MACE-MPA-0 (machine-learned potential) gives trigonal copper iron diselenide (P3m1) a G_Hill of 11.22 GPa, an E_VRH of 31.53 GPa, an elastic tensor component C11 of 61.81 GPa, an elastic tensor component C12 of 45.34 GPa, an elastic tensor component C13 of 48.34 GPa and an elastic tensor component C33 of 102.4 GPa.
HSE03 predicts that In2AlAsSb2 (P3m1) has a computed bandgap energy of 0.0 eV.
PET-MAD-S 1.6 (machine-learned potential) predicts that a (112̄0)-oriented rhombohedral Sr₂F₃Cl surface (R3m) (film 6.3 angstroms in thickness) has a surface formation energy of 0.6 J/m².
r2SCAN predicts that the point defect Va_V⁰ in trigonal TaNbVN₃ (P3) (36-atom simulation cell, with respect to the elemental phases) has a ΔEf of 4.4 eV.